Computed values

Within DFT (PBEsol), Ag substituting for Cu in CuBi2 [I4/mcm] (1 in 8) is found to have an a-axis lattice constant of 7.120 Å, a lattice constant c of 5.611 Å, a ⟨d⟩ from the doped site to its 10 NNs of 3.058 Å and a change in average atomic volume of 1.432 %.
A (100)-oriented surface of ZrCuSiP [#129] (3.6 Å thick layer) was studied in r2SCAN meta-GGA (remark: doubtful: it includes the strain energy of another functional's geometry), where its surface energy σ equals 1.67 J m⁻².
Within RPBE, a (010)-oriented surface of monoclinic HfO2 [#14] (7.8 Å thick layer) (remark: doubtful: it includes the strain energy of another functional's geometry) is found to have a surface energy σ of 2.27 J m⁻².
ordered Zr0.4Ti0.6N [#166] was studied in r2SCAN meta-GGA, where its DOS within ~0.4 eV of E_F equals 0.363 states/eV per atom.
Within DFT (PBEsol), SnGe3Si4C8 [#160] is found to have a volume per atom of 11.7 Å^3/atom.
Within DFT (PBEsol), a sheet of HfSSe is found to have a mean NN distance of 2.569 Å, a vertical distance between the top and bottom atoms of 3.199 Å, an a-axis lattice constant of 3.659 Å and a mean interatomic distance between hafnium and its 6 nearest neighbouring atoms of 2.596 Å.
A neutral O-site vacancy (V_O) (site 1 of 8) in ordered Hf0.75Zr0.25O2 [#1] (36-atom host supercell, chemical potentials taken from the elemental phases) was studied in MACE-MPA-0+D3(BJ) (machine-learned potential), where its defect formation energy equals 5.68 eV.
Within DFT (PBE), a (010)-oriented surface of GaAl2P3 [#9] (11.7 Å thick layer) is found to have a mean NN distance of 2.358 Å, a z_max − z_min of the slab's atomic positions of 10.11 Å and a min. internuclear distance of 2.336 Å.
Within DFT-LDA, an As atom occupying a S lattice site (As_S) in tungstenite (WS2) [#194] (1 in every 16 substituted) (remark: doubtful: it includes the strain energy of another functional's geometry) is found to have a ΔE_sub of 2.39 eV.
Pd [Fm-3m] was studied in DFT (PBE) (remark: doubtful), where its DOS within ~0.4 eV of E_F equals 1.676 states/eV per atom.
Within DFT (PBEsol), a neutral Se-on-Pb antisite defect (Se_Pb) (site 2 of 6) in Pb6SSe3Te2 [#6] (24-atom host supercell, chemical potentials taken from the elemental phases) is found to have a defect formation energy of 1.87 eV.
A neutral Se-site vacancy (v_Se) in MoVS2Se2 [#187] (supercell size: 24 atoms) was studied in PBE+D3(BJ), where its DOS within ~0.4 eV of E_F equals 0.398 states/eV per atom, its spin polarization ratio near the Fermi energy equals -26.83 %, its net spin magnetisation per cell equals 2.869 μ_B and its largest local spin magnetic moment μ_spin equals 0.658 μ_B.
A (001)-oriented surface of β-FeB (7.9 Å thick layer) was studied in r2SCAN meta-GGA (remark: doubtful: it includes the strain energy of another functional's geometry), where its surface energy σ equals 2.41 J m⁻².
Within DFT (PBE), the (100) surface of LiCoAs [P4/nmm] (5.6 Å film) is found to have a vacuum work function of 4.09 eV.
The (001) surface of Th2S3-type Ti2O3 [Pnma] (8.2 Å film) was studied in DFT (PBE), where its vacuum work function equals 3.65 eV. In the lab, Ti2O3 (R-3c) shows a work function of 3.9 eV (single crystal, (10-12) face, UHV cleaved).
Within MS2, a (100)-oriented surface of KLiZnS2 [#119] (7.8 Å thick layer) is found to have a conduction band minimum below the vacuum level of 2.45 eV.
A Sb atom occupying a Te lattice site (Sb_Te) (site 1 of 4) in ordered W0.5Mo0.5Te2 [#11] (6.25% Sb substitution) was studied in PBE+D3(BJ), where its a-axis lattice constant equals 6.302 Å, its lattice parameter b equals 3.471 Å, its lattice constant c equals 13.21 Å, its ⟨d⟩ from the doped site to its 3 NNs equals 2.752 Å and its change in average atomic volume equals -1.161 %.
Within PET-OMAD-S+D3(BJ) (machine-learned potential), HfZrSn2S8 [Pm] is found to have a lowest q = 0 optical phonon frequency ν_opt (minus sign if imaginary) of 52.34 cm⁻¹.
A neutral Te-on-Nb antisite defect (Te_Nb) in TaNbS2Te2 [#187] (supercell size: 24 atoms) was studied in PBE+D3(BJ), where its DOS within ~0.4 eV of E_F equals 0.628 states/eV per atom.
InGa2Al3N6 [#8] was studied in DFT (PBEsol), where its a-axis lattice constant equals 5.551 Å, its lattice parameter b equals 9.602 Å, its lattice constant c equals 5.170 Å, its crystal density equals 5.052 g/cc, its mean NN distance equals 1.920 Å and its conventional unit-cell parameter β equals 90.05 °.
Within DFT (PBEsol), the (001) surface of CdO [Fm-3m] (9.4 Å film) (remark: doubtful) is found to have a vacuum work function of 4.95 eV.
Within DFT (PBEsol), a (001)-oriented surface of Ti3Sn2Sb2 [#12] (5.4 Å thick layer) is found to have a surface energy σ of 0.72 J m⁻².
A (001)-oriented surface of Mn2ZnS3 [#71] (16.0 Å thick layer) was studied in DFT (PBEsol) (remark: not the ground state), where its mean NN distance equals 2.417 Å, its z_max − z_min of the slab's atomic positions equals 14.45 Å and its min. internuclear distance equals 2.340 Å.
A neutral Ru-site vacancy (V_Ru) in 6H-perovskite Ba3CaRu2O9 (supercell size: 30 atoms) was studied in DFT (PBEsol) (remark: doubtful: the cell isn't fully relaxed), where its net spin magnetisation per cell equals 3.087 μ_B and its largest local spin magnetic moment μ_spin equals 0.989 μ_B.
Within WC, a Pd atom occupying a Ni lattice site (Pd_Ni) in CoPtNi [#156] (25% Pd substitution) is found to have a DOS within ~0.4 eV of E_F of 1.122 states/eV per atom, a spin polarization ratio near the Fermi energy of -64.91 %, a net spin magnetisation per cell of 10.82 μ_B and a largest local spin magnetic moment μ_spin of 1.845 μ_B.
A (0001)-oriented surface of alpha-quartz SiO2 (5.5 Å thick layer) was studied in HSE06@PBE, where its IP equals 9.65 eV. In the lab, SiO2 (amorphous) shows an ionisation energy of 9.4 eV.
Within PBE+D3(BJ), a (110)-oriented surface of Cu (13.9 Å thick layer) is found to have a DOS within ~0.2 eV of E_F of 0.290 states/eV per atom.
chalcostibite CuSbS2 [Pnma] was studied in r2SCAN+rVV10, where its formation energy from the elements equals -0.38 eV/atom. Experimentally, it has a formation enthalpy of -119 kJ/mol (298 K, EMF).
Within PET-OMat-S (machine-learned potential), a Cu atom occupying a Zn lattice site (Cu_Zn) (site 1 of 2) in CdZn2Te3 [#156] (1 in every 8 substituted) is found to have a ΔE_sub of 0.92 eV.
Within DFT (PBEsol), Fe2RhCo [#225] is found to have a Debye temperature derived from elastic moduli of 423.9 K.
Ga2Al2PN3 [I-42m] was studied in PW91 (remark: doubtful: it includes the strain energy of another functional's geometry), where its energy relative to the composition-weighted average of GaAlP2 and GaAlN2 in their P-4m2 forms equals 212.5 meV per atom.
A sheet of GeBi2Te4 was studied in DFT (PBEsol) (remark: doubtful), where its conduction band minimum below the vacuum level equals 4.81 eV.